Co3PtSe4S4 (C2/m), on the lattice of Co3NiSe4S4 / PBEsol+DMFT / calculated electronic band gap 0.00 eV
BeCd4Se5 (I-4) / TASK / orientationally averaged effective hole mass (harmonic average) 0.365 m_0